* SiH2F2 adsorbed on W(110): rev-vdW-DF2 d_min(Si–W), adsorbate Si to surface W 2.56 Å, d_min(H–W), adsorbate H to surface W 1.82 Å, F–Si bond distance in the adsorbate 1.62 Å, Si–H bond distance in the adsorbate 1.74 Å